Simulation summary

When a neutral missing Si atom (v$_{\mathrm{Si}}$) in fluorite-type cobalt disilicide (24-atom supercell, Si-rich conditions) is calculated with GGA-PBEsol, the formation energy is 2.84 eV.
We ran SevenNet-0 (machine-learned potential) on BaCa$_{3}$Ti$_{4}$O$_{12}$ in No. 229 and found that its highest zone-centre vibration of the computed cell is 785.3 cm⁻¹.
When the (1 1 0) face of NaLiCl$_{2}$ in No. 123 (10.7 Å thin film) is calculated with GGA-PBE (remark: doubtful: it includes the strain energy of another functional's geometry), the surface energy is 0.08 J/m².
When substitutional Sb on the Si site (Sb$_{\mathrm{Si}}$) in orthorhombic platinum silicide (25% Sb substitution) is calculated with PW91, the density of states within about 0.4 eV of the Fermi level is 0.321 states/eV per atom.